DFT results

Pd3MgBa2Sb4 [P-4m2] by r2SCAN+rVV10 -> unscreened plasma energy of free electrons 3.55 eV, least unscreened plasma energy over polarisations 2.22 eV, lowest plasmon 11.93 eV, sunlight absorbed by an opaque piece 50 %, daylight through a 10 nm film 52 %, width of hyperbolic range 0.00 eV
Rb5GdCr4O16 [P2/m] by r2SCAN -> net moment 0.3 μB/atom
Ti3Ir2CuGaAl2 [Amm2] by r2SCAN -> mean Bader charge (Ti) 1.44 e, mean Bader charge (Ir) -2.57 e, mean Bader charge (Cu) -2.01 e, mean Bader charge (Ga) -0.15 e, mean Bader charge (Al) 1.48 e
PbNaP3O9 [P-1] by r2SCAN -> volume 13 Å³/atom
AgTl2K3I6 [C2/m] by r2SCAN+rVV10 -> mean Bader basin volume (K) 22.9 Å³, mean Bader basin volume (Tl) 33.4 Å³, mean Bader basin volume (Ag) 22.9 Å³, mean Bader basin volume (I) 53.3 Å³
Rh2CuGa [P4/mmm] by r2SCAN -> reflectance (450 nm) 52 %, reflectance (550 nm) 54 %, reflectance (633 nm) 55 %, reflectance (650 nm) 55 %
Rh2ZrHfSb2 [R3m] by r2SCAN -> electron density of states mass 3.5 m_e, effective density of conduction states at 300 K 1.7e+20 per cm³, distance to the next conduction band 0.32 eV, hole mass 0.54 m_e, hole density of states mass 1.7 m_e, effective density of valence states at 300 K 5.6e+19 per cm³
TbSmCF2 [P3m1] by HSE06 (remark: 4f levels left out) -> calculated least direct gap 1.88 eV
AuLa6Te5 [C2/m] by r2SCAN+rVV10 -> states at Fermi level with spin-orbit coupling 0.44 per eV per atom
Al7Ir4La3 [C2/m] by r2SCAN -> mean Bader basin volume (La) 20.4 Å³, mean Bader basin volume (Ir) 33.9 Å³, mean Bader basin volume (Al) 10.3 Å³
Pd7ZrSb2 [I4/mmm] by r2SCAN -> mean interband ε2 from 800 to 2500 nm 36
Pt3Pd4Ni [I4/mmm] by r2SCAN -> states at the Fermi level 1.12 per eV per atom